Calculated properties

Compound & Space group & Case & Functional & Remark & Result \\
\hline
hexagonal Sc-Zr-Cu-Ga compound ScZrCu₄Ga₂ & P6̄m2 & (112̄0)-oriented surface, thickness t = 10.4 Å & r²SCAN & - & electron work function 4.4 eV \\
BaTb2PdO5 & P4/mbm & - & HSE06 & doubtful & computed widest DOS gap near the Fermi level EF 3.911 eV \\
monoclinic InAlN₂ (indium aluminum nitride) & Cm & boron replacing aluminum (B_Al) (site 2 of 3), 1 of 8 replaced & r²SCAN & - & unit-cell parameter a 10.62 angstrom; unit-cell parameter b 6.697 angstrom; c lattice constant 7.709 angstrom; atomic volume change ΔΩ/Ω0 -1.062 % \\
trigonal In₃SbTe₂ & P3̄m1 & phosphorus replacing tellurium (P_Te), 1 of 8 replaced & MS-B86bl & doubtful: it includes the strain energy of another functional's geometry & substitutional energy 0.9 eV \\
orthorhombic La₃FeC₃ (lanthanum iron carbide) & Cmcm & (001)-oriented surface, thickness t = 8.2 Å & PBEsol & - & magnetic moment 0.1 μB per atom \\
hexagonal AgNiS₂ (silver nickel sulfide) & P6₃/mmc & (112̄0)-oriented surface, thickness t = 8.3 Å & PBEsol & - & average DOS within approximately ±0.2 eV of the Fermi level 0.531 states/eV per atom \\
tetragonal AgSn₂GeAs₄ & I4̄2m & - & r²SCAN & - & unit-cell parameter a 6.134 angstrom; c lattice constant 11.62 angstrom \\
IrPt2CuAl8 & C222 & neutral Pt vacancy (next to 8 Al and 2 Cu), 36-atom cell & PBEsol & - & average DOS within approximately ±0.4 eV of the Fermi level 0.407 states/eV per atom \\
Hf6InGaN & P3m1 & - & HSE06 & - & average DOS within approximately ±0.4 eV of the Fermi level 0.593 states/eV per atom \\
Pt2AgZn2 & P4/mbm & (100) surface, 7.3 Å film & SCAN+rVV10 & doubtful: the k-mesh, or the interpolation on it, may be too coarse & electron work function 4.9 eV \\
monoclinic In₃AlAs₂Sb₂ & C2 & zinc replacing aluminum (Zn_Al), 1 of 5 replaced & PBEsol+D3(BJ) & doubtful: it includes the strain energy of another functional's geometry & substitutional energy 0.7 eV \\
GaSF & P3m1 & sheet, 2 layers & PBEsol+D3+SOC & - & computed direct gap Eg,dir 0.283 eV \\
Zr-Au-Ga compound ZrAuGa & - & film with its surfaces parallel to the (110) planes, thickness ~13 Å, In replacing the outermost Ga atoms & HSE12+SOC & - & computed Eg 0.0 eV \\
tetragonal Hf-Ni-Al compound HfNi₄Al₃ & P4/mmm & - & r²SCAN & - & unit-cell parameter a 4.169 angstrom; c lattice constant 5.920 angstrom \\
Sb3Se4 & R-3m & Br substituting for Se (3-fold site), 1 in 16 & HSE03 & - & average DOS within approximately ±0.4 eV of the Fermi level 0.385 states/eV per atom \\
rhombohedral Sn₅Si₂Ge₇ & R3m & neutral hydrogen at an interstitial site (Hᵢ), 42-atom cell, μi = μi(pure element) & r²SCAN+D3(BJ)-ATM & doubtful: it includes the strain energy of another functional's geometry & formation enthalpy 1.8 eV \\